When the (Hf_Al–F_O) defect complex in alpha-alumina (space group R-3c) (charge -1, spin 1/2, about C1 symmetry, nucleus: Al with 5 O at 1.81 to 2.05 Å, 2.68 Å from the atom with the most spin) is calculated with HSE06 (remark: the isotropic part lacks core polarization), the ²⁷Al principal hyperfine constant A_ii (smallest in magnitude) is 210 MHz, the ²⁷Al principal hyperfine constant A_ii (middle in magnitude) is 211 MHz and the ²⁷Al principal hyperfine constant A_ii (largest in magnitude) is 253 MHz. When the (Ca_Al–C_N) defect complex in wurtzite aluminum nitride (charge +1, spin 1/2, about Cs symmetry, nucleus: Al with 4 N at 1.86 to 1.94 Å, 1.94 Å from the atom with the most spin) is calculated with HSE06 (remark: this charge is never the stable one; the isotropic part lacks core polarization), the ²⁷Al principal hyperfine constant A_ii (smallest in magnitude) is -20.2 MHz, the ²⁷Al principal hyperfine constant A_ii (middle in magnitude) is -22.6 MHz and the ²⁷Al principal hyperfine constant A_ii (largest in magnitude) is -23.5 MHz.